First-principles data

Q: What does r²SCAN+rVV10//rev-vdW-DF2 give for the reaction CH3NC(CH3)O* + O* → CH3C(O)NCH2* + OH* on Ru(10-15) (remark: not checked against measurements)?
A: The ΔE_rxn (species adsorbed separately) is 0.37 eV.

Q: What does r²SCAN+rVV10//rev-vdW-DF2 give for the reaction Mo(CO)(NO)* → Mo(CO)* + NO* on Mo(111) (remark: this method puts whole depositions too far uphill)?
A: The ΔE_rxn (species adsorbed separately) is 0.27 eV.